1. Sc-Cu-Ag compound Sc3Cu2Ag3 (space group P-62m, no. 189): DFT-r2SCAN formation energy -0.25 eV per atom
2. chromium tantalum niobium germanide CrTa4NbGe6 (space group P2/m, no. 10): DFT-r2SCAN formation energy 0.06 eV per atom
3. Sr-Cu-Sn compound SrCuSn (space group P63/mmc, no. 194): DFT-r2SCAN formation energy -0.45 eV per atom
4. thallium gold antimonide TlAu2Sb (space group P4/mmm, no. 123): DFT-PBEsol formation energy 0.00 eV per atom
5. Zr2HfS4Se2 (space group Cm): r2SCAN+D3(BJ) formation energy -1.77 eV per atom
6. α-NbPd3: MACE-MPA-0 (machine-learned potential) formation energy -0.43 eV per atom
7. BiAlO3 (space group Pcca): DFT-HSE06 formation energy -2.16 eV per atom
8. Ir-Co-Pd-Ga compound IrCo2PdGa4 (space group R-3m, no. 166): DFT-HSE06 (remark: doubtful) formation energy -0.51 eV per atom
9. CaPbSn2O6 (space group Fm-3m): DFT-r2SCAN formation energy -1.97 eV per atom
10. BaSrCaFeO6 (space group P42/mmc, no. 131): DFT-r2SCAN formation energy -2.37 eV per atom
11. Nb4MnRu (space group Pmmn): MACE-MPA-0 (machine-learned potential) formation energy -0.14 eV per atom
12. Y-Cu-Ag-Al compound Y3CuAg2Al3 (space group P-62m, no. 189): vdW-DF3-opt1 (remark: doubtful: it includes the strain energy of another functional's geometry) formation energy -0.50 eV per atom